Simulation summary

According to LDA, NiTiSb in F-43m (on the lattice of NiMnSb) has a total magnetic moment per atom of 0.00 μ_B/atom.
At the PBE+D3(BJ) level, AlBNAs in P-6m2 (+2% uniaxial strain along [11-20]) shows an E(ε) − E(0) of 6.301 meV per atom and a uniaxial normal stress (compression negative) of 6.897 GPa.
According to GGA-PBEsol, Si2GeSn in P-4m2 (+1% biaxial strain in the (110) plane) has a lowest zone-centre optic mode frequency (negative when imaginary) of 71.59 cm⁻¹.
At the LDA level, HfZr3Si4 in Pmma (on the lattice of HfTi3Si4) shows a ⟨dNN⟩ of 2.626 angstrom and an average Zr-site bond length (12 nearest neighbors) of 2.751 angstrom.
At the GGA-PBE level, Fe2CoNi in P4/mmm (-1% biaxial strain in the (001) plane) (remark: doubtful) shows an average in-plane stress (tensile positive) of -1.140 GPa.
According to rigid-ion Morse (force field), MgZnO2 in Pmn2_1 (+3% uniaxial strain along [010]) has an E(ε) − E(0) of 0.830 meV per atom and a uniaxial normal stress (compression negative) of 0.802 GPa.
According to rev-vdW-DF2, GeSc3SbSe7 in P3m1 has a ΔHf of -1.15 eV/atom.
According to GGA-PBE, AlBP2 in Pm (+0.5% uniaxial strain along [001]) has an atomic volume of 16.2 Å^3/atom.